crystal, space group, case, functional, result
PtMo, "Pmma, no. 51", -, PBEsol, volume per atom 14.9 A^3/atom
hcp elemental lithium, "P6_3/mmc, no. 194", -, LDA, ρλ along the c-axis 9.416 10⁻¹⁶ Ω m²
ScH2Cl(11-20) slab, "P6/mmm, no. 191", 5.4 Å thick film, PBE, specific surface energy 0.54 J m-2
Sn2La(100) slab, "Cmmm, no. 65", 6.8 Å thick film, PBEsol, "near-Fermi-level density of states (DOS, window half-width ≈ 0.2 eV) 0.937 states/eV per atom"